Simulation summary

According to PBEsol, the band of the Ge-O stretch of OH bonded to Ge (2 modes per cell) at the reacting site after the step O-H* + MoO2Cl2 → O-MoO2Cl* + HCl on germanium (100)-(2×1) surface with one OH group and one hydrogen atom per dimer and the groups lined up on one side of the row (simulation cell of 1.3 nm²) (remark: not checked against measurements; the product may have lower forms) has an integrated IR absorption intensity per cell, polarised along the surface normal of 27 km/mol.
According to r2SCAN, an O atom (bonded to 1 In and 3 Zn; 2.61 Å from the defect) at interstitial H (charge +1; as a hydroxyl; nearest metals Zn at 2.4 Å, Zn at 2.5 Å, In at 2.7 Å, In at 2.7 Å and Zn at 3.0 Å) in amorphous In-Zn-O with In:Zn = 1:2 (remark: not checked against measurements; a learned potential made the glass; without the cell's charged background, about 0.2 eV higher per unit of positive charge; with the core hole its sign may differ) has an initial-state O 1s core-level binding energy shift relative to the O average in the defect-free film of 0.15 eV and an O 1s binding energy shift in the initial-state approximation, relative to the same atom without the defect of 0.05 eV.
At the HSE06 level, polar orthorhombic (Pca21) HfO2 with Ba on 3.12% of the cation sites and W on 3.12% of the cation sites (stress-free, one quasi-random Hf30BaWO64 cell) (remark: not checked against measurements) shows a tr(ε∞)/3 of 4.46.
According to r²SCAN+rVV10, the reaction Br* + H* → HBr(g) (recombinative desorption) at the two atoms of the upper terrace's last dimer (Si-Br and Ge-H) on otherwise H-saturated Si(001)(2×1) containing rebonded SB steps (surface supercell of 4.73 nm²) (remark: this method missed its lab check on barriers; a lower path may exist; no saddle was found) has an activation energy barrier (Ea) of 2.71 eV.
At the DLPNO-CCSD(T)/CBS//B3LYP-D4 plus ωB97M-V/SMD solvation level, acid-mediated hydrolysis of the silicon–bromine bond by aqueous H₃O⁺ on a halogen-etched silicon surface modeled as a Si(SiH₃)₃–Br cluster (1 M etchant, no further explicit water, direct path not via an adduct) (remark: this method missed its lab check; with so few waters the barrier may be far off) shows a largest free energy barrier at 25 °C measured from the reactants or any preceding minimum of 213.5 kJ/mol and a log10 k (Eyring, per bond, k in s⁻¹, 25 °C, 1 M etchant) of -24.6.
According to rev-vdW-DF2, an ordered monolayer of the amine C8H19N (R-NH2 → RNH2*, R = octyl) on bare β-Mo2N(001) (3.69 molecules per nm², 2 per cell) (remark: not checked against measurements; r2SCAN+rVV10's magnetism here may be an artefact) has a work function of the bare surface of 4.13 eV.
According to r²SCAN+rVV10, a gain peak (mostly the rock of CH3 bonded to N; the 2nd highest in wavenumber of 4 such) in the infrared difference spectrum (after less before, reacting groups only, field normal to the surface, 20 cm-1 line width) of the step Hf(NMe2)4 → Hf(NMe2)3* + NMe2* on bare (101̄0) facet of GaN (simulation cell of 1.0 nm²) (remark: not checked against measurements; the product may have lower forms) has an IR intensity gained per cell (single-line equivalent at equal height) of 2.7 km/mol.
At the PBEsol on HSE06 geometries level, Ga on Si's site next to interstitial Co in diamond cubic Si [Fd-3m] (charge 0, spin 1, about C3v symmetry, nucleus: Si with 4 Si at 2.35 to 2.36 Å, 4.49 Å from the atom with the most spin, mean of 6 alike) shows an integrated spin magnetization in the atom's Voronoi volume of 0.016 electrons.
According to r2SCAN, As substituting for Ga at the Ga-core 60° perfect dislocation in cubic GaAs (gallium arsenide) [F4̄3m] (Burgers vector 1/2⟨110⟩, line along ⟨110⟩, glide plane (111), core structure: glide set, with a 5/7 ring and a single period, one defect per 16.0 Å of line) (remark: this method missed its lab check in Si) has a dislocation binding energy for a Fermi level 0.16 eV above the valence band maximum, positive if attractive of 1.94 eV and a dislocation binding energy for a Fermi level 0.72 eV above the valence band maximum, positive if attractive of 2.44 eV.
According to LDA, Ni at the Σ3(112)[11̄0] symmetric tilt GB in fcc Rh (on Rh sites, solute coverage 2.83 atoms/nm²) (remark: the functionals differ on the solute's moment) has a magnetic moment of the Ni solute of 0.00 μB.
At the RPBE ΔSCF on r²SCAN+rVV10 geometries level, a surface Ru atom (bonded to 2 H and 9 Ru; level with the adsorbate-free surface's top heavy atom) beside reacted SiH2(NEt2)2 (turned into C8H23N2Si (with H from the slab, on Ru)) on Ru(0001), with a full layer of H in fcc hollows (coverage 0.63 per nm²) (remark: its lab check passed, but had no case like this; other products may be lower) shows a Ru 3d5/2 BE (vs. EF, one-point calibration to experiment) of 279.68 eV and a ΔBE(Ru 3d5/2) vs. the substrate peak of -0.32 eV.
According to r2SCAN, F migration by the interstitial mechanism in Re [P63/mmc] (at the highest saddle for diffusion along [001], F next to 3 Re) (remark: rough, from a coarse k-mesh) has a trace of the relaxation volume tensor of 11.5 Å^3.
At the ωB97X-D3(BJ) level, the gas-phase protolysis Ta(NH2)2I3 + NH3 → Ta(NH2)3I2 + HI shows a length of the first reactant's tantalum–iodine bond undergoing reaction of 2.67 angstrom, a Mayer's bond order for the reacting tantalum-iodine bond in the first-listed reactant of 1.06, a Ta Hirshfeld charge (first reactant) of 0.54 e, a separation between the H and N atoms of the second reactant's reacting bond of 1.01 angstrom and a Mayer bond order of the second reactant's reacting hydrogen–nitrogen bond of 1.00.
According to r²SCAN+rVV10, the ligand transfer O* + COF2 → O-COF* + F*, which hands F to a top Sn atom (originally bonded to 5 O) on bare r-SnO₂(110) (r = rutile) (cell area 1.29 nm²) (remark: sensitive to the slab's thickness; the saddle covers only a later part of the step) has a ΔE_ZPE for the barrier measured from the adsorbed state of -0.04 eV and a ZPE(TS) − ZPE(separated reactants) of 0.03 eV.
At the ωB97X-D3(BJ) level, an intermediate of the gas-phase ligand exchange Co(acac)2 + SiCl4 → Co(acac)Cl + SiCl3OC(CH3)(CHC(CH3)(O)) (quartet, with both the old and the new bonds; acac: acetylacetonate) shows a Co–O separation for the bond that undergoes scission in the reaction of 2.05 angstrom, a MBO of the Co–O bond that breaks in the reaction of 0.48, a Si–Cl separation for the bond that undergoes scission in the reaction of 2.46 angstrom, a MBO of the Si–Cl bond that breaks in the reaction of 0.56, a cobalt–chlorine distance for the bond that the reaction forms of 2.30 angstrom and a Co-Cl Mayer bond order (bond formed by the reaction) of 0.60.
According to HSE06, oxygen vacancy (V_O) in the vicinity of the SiO₂/Si(111) interface (interface 1, depth 2.4 Å into a-SiO₂, 2 silicon neighbors) (remark: one site in one model; its rebonding leaves an atom further out short of a bond) has a net spin magnetic moment in charge state +2 of 0.00 μB and a shortest Si-Si distance across the vacancy in charge state +2 of 5.42 angstrom.
According to r²SCAN ΔSCF on r²SCAN+rVV10 geometries, a surface Hf atom (bonded to 4 F and O, and to 2 N of the adsorbate; 0.3 Å above the adsorbate-free surface's top heavy atom) beside intact adsorbed Sn(NMe2)4 on surface-fluorinated (1̄11)-oriented monoclinic HfO₂ (fluorine areal density 18.3 nm⁻²) (areal coverage of 0.76 per square nanometer) (remark: its lab check passed, but had no case like this; the surface is metastable, as it has a lower form; a bond of the surface opens; less sure for a transition metal in a compound) has an initial-state contribution to the substrate-referenced hafnium 4f7/2 binding-energy shift of 0.56 eV.
At the CCSD(T) with measured sublimation enthalpies level, the reaction Cu(P(CH3)3)Cp(g) + [Al(CH3)2Cl]2(g) → Cu(s) + AlCp(g) + Al(CH3)Cl2(g) + P(CH3)3(g) + 3 CH3(g) shows a ΔH(298 K) of reaction of 7.55 eV.
At the r2SCAN level, a Ga dangling bond (backed by three As) near the interface of Al2O3 on In0.5Ga0.5As(110) (1.2 Å into the In0.5Ga0.5As from interface 1, the upper (110) face of In0.5Ga0.5As against Al2O3, total charge +1, reaction: Ga-H + H on an anion → bare Ga + H2) (remark: one path at one site in one model; an end point may not be fully relaxed; not checked against measurements) shows a reactant-state energy relative to the separated neutral dangling bond, H₂ gas molecule and hole at the top of the In₀.₅Ga₀.₅As valence band of -1.39 eV and a transition state energy (ETS) with respect to the isolated neutral DB, gaseous H₂ and a hole at the In₀.₅Ga₀.₅As valence band edge of -0.22 eV.
At the LC-ωPBE-D3(BJ)/SMD//B3LYP-D4 level, H₂O₂ + Ge(OH)₃(NHGeF₃) → GeF₃(OOH) + Ge(OH)₃(NH₂) (in water) (in pure water, 1 M undissociated molecules, continuum solvation only) (remark: checked against only a few measurements) shows a reaction free energy at 25 °C of 36.0 kJ/mol.
At the HSE06 on r²SCAN+rVV10 geometries level, Al,Mo-codoped polar orthorhombic Hf₀.₅Zr₀.₅O₂ (Pca2₁) with 12.5% Al and 6.25% Mo on the cation sites (zero stress, single Hf₁₃Zr₁₃Al₄Mo₂O₆₄ SQS, lowest-energy unconstrained switching path found, 32 f.u. reversed) (remark: the saddle is unconfirmed) shows a theoretical band-gap energy (at the transition state) of 3.19 eV.
According to LDA on r²SCAN+rVV10 geometries, a freestanding (010)-oriented Hf₀.₅Zr₀.₅O₂ thin film 6 cation layers thick, cut from the ferroelectric orthorhombic Pca2_1 phase (bare slab strained biaxially to -3%, with c as the polar axis and Hf planes alternating with Zr planes) (remark: not checked against measurements; it may have no barrier to the lower form; only metastable) has a surface formation energy (mean of both faces, relative to the equally strained crystal) of 2.24 J m-2, an energy with respect to strain-free monoclinic bulk (P21/c) of 657.4 meV per cation and a magnitude of the vacuum-level step across the film of 0.02 eV.
At the rev-vdW-DF2 level, the band of the S-H stretch of weakly hydrogen-bonded SH2 bonded to Zn (the highest in wavenumber of 4 such; one mode per cell) on H₂S-covered zinc-blende ZnS(110) (one molecule per topmost Zn, degree of dissociation into SH and H equal to 1/3) (simulation cell of 1.2 nm²) shows an average length of the stretching bonds of 1.376 angstrom.
According to r2SCAN, an O atom (bonded to 2 In, 1 Ga and 1 Zn; 3.29 Å from the defect) at an O vacancy holding one H (charge -1; as H on metal; the missing O was bonded to 3 In and 1 Ga; nearest metals Ga at 2.0 Å, In at 2.3 Å, In at 2.3 Å, In at 2.4 Å and Ga at 2.8 Å) in a-In–Ga–Zn–O with cation ratio In:Ga:Zn = 2:3:1 (remark: not checked against measurements; a learned potential made the glass; it may ionize in a larger cell; metals trap two of the electrons, and in HSE06 such forms are almost never as stable as charge +1; includes a lasting rearrangement of the glass; without the cell's charged background, about 0.2 eV higher per unit of positive charge; with the core hole its sign may differ) has an initial-state O 1s core-level binding energy shift relative to the O average in the defect-free film of 0.20 eV and an O 1s binding energy shift in the initial-state approximation, relative to the same atom without the defect of 0.04 eV.